First-principles data

DFT (r2SCAN) run on Mg2Pt3Pd8 (P-1), (010) surface, 11.8 Å film finished: work function = 4.49 eV
DFT (r2SCAN) run on Al2NiLu (No. 63), (001) face, 6.8 Å thin film finished: mean distance to the nearest neighbour = 2.481 Å, distance between the film's outermost nuclei = 5.863 Å, shortest distance between two atoms = 2.378 Å